Computed values

With GGA-PBE, we obtain for Nb$_{3}$MoS$_{5}$Se$_{3}$ (Cm) (remark: doubtful: it includes the strain energy of another functional's geometry) a formation energy per atom of -0.95 eV per atom.